insertion SiCl(CH3)3(g) + SiF2(g) → CH3SiCl(CH3)SiF2CH3(g) by ωB97X-D3(BJ) -> Hirshfeld charge on the less positive Si at the reaction site in the product 0.29 e, Hirshfeld charge on the more positive Si at the reaction site in the product 0.41 e